First-principles data

PBE0-D3(BJ)//ωB97X-D3(BJ) gives the gas-phase ion-pair formation e⁻ + SnF4(PMe3) → SnF4⁻ + PMe3⁺ + e⁻ (remark: not checked against measurements) a thermochemical threshold at 0 K of 6.58 eV.

ωB97M-V//ωB97X-D3(BJ) predicts that the gas-phase dissociative ionization e⁻ + ZnMe(NEt2) → ZnMe⁺ + NEt2 + 2 e⁻ (remark: not checked against measurements) has a thermochemical threshold at 0 K of 10.31 eV.

ωB97M-V//ωB97X-D3(BJ) gives the gas-phase dissociative electron attachment e⁻ + PO(OMe) → P(OMe) + O⁻ (remark: not checked against measurements) a thermochemical threshold at 0 K of 5.77 eV.

ωB97M-V//ωB97X-D3(BJ) predicts that the gas-phase dissociative ionization e⁻ + BMe3(NH3) → BMe2(NH3)⁺ + CH3 + 2 e⁻ (remark: not checked against measurements) has a thermochemical threshold at 0 K of 8.65 eV.

PBE0-D3(BJ)//ωB97X-D3(BJ) gives the gas-phase ion-pair formation e⁻ + B(O)Me → BO⁻ + CH3⁺ + e⁻ (remark: not checked against measurements) a thermochemical threshold at 0 K of 12.45 eV.

CCSD(T)//ωB97X-D3(BJ) predicts that the gas-phase dissociative electron attachment e⁻ + SiFBrI → SiFI⁻ + Br (remark: not checked against measurements) has a thermochemical threshold at 0 K of 0.93 eV.

PBE0-D3(BJ)//ωB97X-D3(BJ) predicts that dissociative electron attachment to gas-phase Zn(SH) giving SH⁻ and Zn (remark: not checked against measurements) has a thermochemical threshold at 0 K of -0.87 eV.

B2GP-PLYP-D3(BJ)//ωB97X-D3(BJ) predicts that the gas-phase electron–SiCl2Br collision process yielding the SiClBr⁺ fragment ion, a neutral Cl atom and 2 free electrons (remark: not checked against measurements) has a thermochemical threshold at 0 K of 12.16 eV.

CCSD(T)//ωB97X-D3(BJ) gives the gas-phase dissociative ionization e⁻ + ReO(OMe) → Re(OMe)⁺ + O + 2 e⁻ (remark: not checked against measurements; a large triples correction) a thermochemical threshold at 0 K of 14.32 eV.

ωB97M-V//ωB97X-D3(BJ) gives the formation of the CO⁺/Co(SiCl3)(CO)3⁻ ion pair in electron collisions with free Co(SiCl3)(CO)4 molecules (remark: not checked against measurements; the double hybrid and the other functionals disagree) a thermochemical threshold at 0 K of 12.78 eV.

r2SCAN-D4//ωB97X-D3(BJ) gives the Cl⁻ + Mn(CO)2⁺ ion-pair channel of gas-phase MnCl(CO)2 under electron impact (remark: not checked against measurements) a thermochemical threshold at 0 K of 7.44 eV.

PBE0-D3(BJ)//ωB97X-D3(BJ) gives the gas-phase dissociative ionization e⁻ + BH3(py) → BH2(py)⁺ + H + 2 e⁻ (py: pyridine) (remark: not checked against measurements) a thermochemical threshold at 0 K of 9.00 eV.

CCSD(T)//ωB97X-D3(BJ) predicts that the gas-phase dissociative ionization e⁻ + RuMeCl2 → RuMeCl⁺ + Cl + 2 e⁻ (remark: not checked against measurements) has a thermochemical threshold at 0 K of 11.83 eV.

CCSD(T)//ωB97X-D3(BJ) gives the gas-phase ion-pair formation e⁻ + Sn(iPr) → Sn⁻ + iPr⁺ + e⁻ (remark: not checked against measurements) a thermochemical threshold at 0 K of 8.06 eV.

r2SCAN-D4//ωB97X-D3(BJ) gives the gas-phase ion-pair formation e⁻ + GeCl2Br → GeClBr⁺ + Cl⁻ + e⁻ (remark: not checked against measurements) a thermochemical threshold at 0 K of 8.34 eV.

ωB97M-V//ωB97X-D3(BJ) predicts that SiF3⁻ formation through loss of neutral O2CH in DEA to gaseous SiF3(O2CH) (remark: not checked against measurements) has a thermochemical threshold at 0 K of 2.96 eV.

ωB97M-V//ωB97X-D3(BJ) predicts that the gas-phase dissociative electron attachment e⁻ + CHF2CF2CH2F → CH2FCF2⁻ (as loosely held pieces) + CHF2 (parent molecule: 1,1,2,2,3-pentafluoropropane) (remark: not checked against measurements) has a thermochemical threshold at 0 K of 1.78 eV.

B2GP-PLYP-D3(BJ)//ωB97X-D3(BJ) predicts that the gas-phase ion-pair formation e⁻ + Ru(Me-amd)2(CO)2 → Ru(Me-amd)2(CO)⁻ (rearranged) + CO⁺ + e⁻ (Me-amd: N,N'-dimethylacetamidinato) (remark: not checked against measurements) has a thermochemical threshold at 0 K of 15.03 eV.

r2SCAN-D4//ωB97X-D3(BJ) gives gas-phase dissociative attachment (e + TiF3(NH2) → NH2⁻ + TiF3) (remark: not checked against measurements) a thermochemical threshold at 0 K of 3.13 eV.

PBE0-D3(BJ)//ωB97X-D3(BJ) gives the dissociative attachment process e + WCl4 → Cl⁻ + WCl3 in the gas phase (remark: not checked against measurements) a thermochemical threshold at 0 K of 0.32 eV.

ωB97M-V//ωB97X-D3(BJ) gives the gas-phase electron–GaCl2I collision process yielding the GaClI⁺ fragment ion, a neutral Cl atom and 2 free electrons (remark: not checked against measurements) a thermochemical threshold at 0 K of 11.76 eV.

ωB97M-V//ωB97X-D3(BJ) predicts that gas-phase Mo(NH3)⁺ production via e⁻ + Mo(CO)(NH3) → Mo(NH3)⁺ + CO + 2e⁻ (remark: not checked against measurements) has a thermochemical threshold at 0 K of 6.45 eV.

CCSD(T)//ωB97X-D3(BJ) gives gas-phase AlH⁺ production via e⁻ + AlH(OSiH3) → AlH⁺ + SiH3O + 2e⁻ (remark: not checked against measurements) a thermochemical threshold at 0 K of 12.64 eV.

r2SCAN-D4//ωB97X-D3(BJ) predicts that the gas-phase dissociative ionization e⁻ + Rh(acac)(cod) → Rh(cod)⁺ + acac + 2 e⁻ (acac: acetylacetonato, cod: 1,5-cyclooctadiene) (remark: not checked against measurements) has a thermochemical threshold at 0 K of 10.33 eV.